DFT results

| Crystal | Symmetry | Functional | CBM effective mass [m0] |
|---|---|---|---|
| Ir₂Ba₃O₉ | No. 167 | r²SCAN | 13.00 |